compound; space group; functional; formation energy [eV/atom]
Lu2Zr3O9; P-1, #2; DFT-r2SCAN; -3.77